{"formula": "Sr₂NiAs₃", "sg": "Fmmm", "xc": "r2SCAN", "R(450 nm) [%]": 48, "R(550 nm) [%]": 45, "R(633 nm) [%]": 39, "R(650 nm) [%]": 38}
{"formula": "UBe₁₃", "sg": "Fm-3c", "xc": "r2SCAN", "R(450 nm) [%]": 48, "R(550 nm) [%]": 47, "R(633 nm) [%]": 48, "R(650 nm) [%]": 49}
{"formula": "Pd₈Ge", "sg": "I4/mmm", "xc": "r2SCAN", "R(450 nm) [%]": 61, "R(550 nm) [%]": 66, "R(633 nm) [%]": 68, "R(650 nm) [%]": 68}
{"formula": "CrNi₅Pd₂", "sg": "I4/mmm", "xc": "r2SCAN", "R(450 nm) [%]": 64, "R(550 nm) [%]": 69, "R(633 nm) [%]": 71, "R(650 nm) [%]": 71}
{"formula": "Sc3HfIr4", "sg": "I4/mmm", "xc": "r2SCAN", "R(450 nm) [%]": 33, "R(550 nm) [%]": 44, "R(633 nm) [%]": 56, "R(650 nm) [%]": 58}
{"formula": "Zr2Ag", "sg": "I4/mmm", "xc": "r2SCAN", "R(450 nm) [%]": 62, "R(550 nm) [%]": 56, "R(633 nm) [%]": 58, "R(650 nm) [%]": 58}
{"formula": "Cu₃AsS₄", "sg": "P-43m", "xc": "r2SCAN", "R(450 nm) [%]": 25, "R(550 nm) [%]": 29, "R(633 nm) [%]": 30, "R(650 nm) [%]": 30}
{"formula": "WCrAl", "sg": "P3m1", "xc": "r2SCAN", "R(450 nm) [%]": 57, "R(550 nm) [%]": 58, "R(633 nm) [%]": 56, "R(650 nm) [%]": 57}